DFT results

[HSE06 on r²SCAN geometries] amorphous InGaZnO4 (cooled at 270 K/ps), In atom (bonded to 5 O; to 6 O without the defect; 3.49 Å from the defect) at an O vacancy holding one H (charge +1; as H on metal; the missing O was bonded to 1 In and 3 Zn; nearest metals Zn at 1.9 Å, Zn at 2.3 Å, In at 2.6 Å, Zn at 2.9 Å and Ga at 3.2 Å) (remark: such values missed their lab check, which had only other elements; a learned potential made the glass; includes a lasting rearrangement of the glass): quadrupole coupling C_Q of ¹¹⁵In = 374 MHz